Simulation summary

With DFT-LDA, we obtain for Mn_V in trigonal NbVP (space group P31m, No. 157) (1 in 9) (remark: doubtful: it includes the strain energy of another functional's geometry) an energy of substitution of 0.2 eV.

Calculations on Mn_Ta in fergusonite yttrium tantalate (space group C2/c, No. 15) (1 in 4) with DFT (PBEsol) yield an energy of substitution of 5.8 eV.

With rVV10, we obtain for Hf_Pt (site 2 of 2) in trigonal VPt3Te8 (space group P-3m1, No. 164) (1 in 9) an energy of substitution of -0.2 eV.

With SCAN+rVV10, we obtain for Co_Nb in A15 Nb3Si (1 in 24) an energy of substitution of 0.2 eV.

With r2SCAN meta-GGA, we obtain for Au_Pd (site 2 of 3) in tetragonal La2Pd4AgSi3 (space group P-4m2, No. 115) (1 in 16) an energy of substitution of 0.6 eV.

With PET-OMat-S (machine-learned potential), we obtain for Pt_Ir in monoclinic CaIrO4 (space group P2_1/c, No. 14) (1 in 4) an energy of substitution of 1.4 eV.

With SevenNet-0 (machine-learned potential), we obtain for Sr_Sc in thortveitite (scandium disilicate) (space group C2/m, No. 12) (1 in 6) an energy of substitution of 2.8 eV.

Calculations on Mg_In in rhombohedral Ag5In (space group R3m, No. 160) (1 in 4) with r2SCAN meta-GGA (remark: doubtful) yield an energy of substitution of -0.6 eV.

With HSE06 hybrid DFT, we obtain for Cd_Sc in cryolite-type sodium hexafluoroscandate (1 in 4) (remark: doubtful: it includes the strain energy of another functional's geometry) an energy of substitution of 11.2 eV.

Calculations on P_Sb in trigonal CdSb2 (space group P-3m1, No. 164) (1 in 18) with DFT-LDA (remark: doubtful: it includes the strain energy of another functional's geometry) yield an energy of substitution of 0.3 eV.

With rVV10, we obtain for Cl_S (site 2 of 2) in monoclinic ordered In0.875Ga0.125Se0.75S0.25 (space group Pm, No. 6) (1 in 4) an energy of substitution of 0.3 eV.

With HSE06 hybrid DFT, we obtain for Mg_Zn in tetragonal Y4Au3Zn (space group P4/mmm, No. 123) (1 in 4) an energy of substitution of 0.6 eV.

With r²SCAN+SOC, we obtain for Nb_Zr in hexagonal ordered Hf0.5Zr0.5As0.5P0.5 (space group P6_3mc, No. 186) (1 in 8) (remark: doubtful: it includes the strain energy of another functional's geometry) an energy of substitution of 1.5 eV.

With DFT (PBEsol), we obtain for Ga_In in tetragonal BaCu2InS4 (space group I-42m, No. 121) (1 in 4) an energy of substitution of -0.4 eV.

With HSE06 hybrid DFT, we obtain for Hg_In in tetragonal Mg5PdIn (space group P4/mmm, No. 123) (1 in 4) an energy of substitution of -0.2 eV.

Calculations on Si_Al (site 1 of 2) in triclinic LiHAlPO5 (space group P-1, No. 2) (1 in 4) with r²SCAN+rVV10 yield an energy of substitution of 6.1 eV.

With rMS-RPBEl, we obtain for Al substituting for Cd in Rb2CaCdF6 (space group Fm-3m) (1 in 4) (remark: doubtful: it includes the strain energy of another functional's geometry) an energy of substitution of -1.6 eV.

Calculations on Pb_Ti in B11 TiAg (1 in 16) with DFT (PBEsol) yield an energy of substitution of 0.7 eV.

With DFT (PBEsol), we obtain for Ge_Si in cubic Sc3SiC (space group Pm-3m, No. 221) (1 in 8) an energy of substitution of -0.3 eV.

Calculations on Cl_O (5-fold site) in monoclinic Sr2MgTeO6 (space group C2/m, No. 12) (1 in 24) with SevenNet-0 (machine-learned potential) yield an energy of substitution of 2.9 eV.

With HSE06 hybrid DFT, we obtain for Ta_Zr in orthorhombic perovskite strontium zirconate (space group Pnma, No. 62) (1 in 8) (remark: doubtful: it includes the strain energy of another functional's geometry) an energy of substitution of 3.0 eV.

Calculations on Mo substituting for Ti in Ti2Nb3Ge3 (space group P63/mcm) (1 in 8) with DFT (PBEsol) yield an energy of substitution of 0.7 eV.

With HSE06 hybrid DFT, we obtain for Zr_Ti in rhombohedral CaTiSb2 (space group R-3m, No. 166) (1 in 7) an energy of substitution of -0.6 eV.

With DFT (PBEsol), we obtain for Pd_Zr in rock salt zirconium nitride (space group Fm-3m, No. 225) (1 in 16) (remark: doubtful) an energy of substitution of 5.0 eV.